DFT results

cubic Y3InO in #221 (using the Y3AlO cell parameters) was studied in r2SCAN meta-GGA, where its mean distance to the nearest neighbour equals 2.555 Å and its mean distance from the In site to its 12 nearest neighbours equals 3.337 Å.
Within DFT (PBEsol), InAuSb2 in Pmm2 (on the lattice of InGaSb2) is found to have a mean distance to the nearest neighbour of 2.897 Å and a mean distance from the Au site to its 6 nearest neighbours of 2.941 Å.
trigonal ZrPtSSe3 in #156 (+2.25% biaxial strain parallel to (0001), zero out-of-plane strain) was studied in r2SCAN+D3(BJ), where its mean distance to the nearest neighbour equals 2.576 Å, its shortest distance from Zr to its first shell of neighbours equals 2.578 Å and its longest distance from Zr to its first shell of neighbours equals 2.709 Å.
TiIrAuCu in Pmmm (on the lattice of TiIrRhCu) was studied in r2SCAN meta-GGA, where its mean distance to the nearest neighbour equals 2.634 Å and its mean distance from the Au site to its 12 nearest neighbours equals 2.682 Å.